DFT results

Compound; Space group; Functional; Density of electronic states at ε_F [per eV per atom]
Sc6Co5Ga; Immm; r2SCAN meta-GGA; 0.45
TaRu2Pd; P4/mmm; r2SCAN meta-GGA; 0.70
La2Ni4AuSn3; P-4m2; r2SCAN meta-GGA; 0.72
CaGaAl; Pnma; r2SCAN meta-GGA; 0.24